We ran PET-OMat-S (machine-learned potential) on Rb3KS2 (P-4m2) and found that its compression modulus is 16 GPa.